Simulation summary

amorphous InGaZnO4 (cooled at 270 K/ps), O atom (bonded to 3 In and 1 Zn at 1.87 to 2.23 Å), defect-free, quenched sample 2 | r2SCAN with semicore states (remark: such values missed their lab check; a learned potential made the glass) | ¹⁷O QCC (C_Q): 2.04 MHz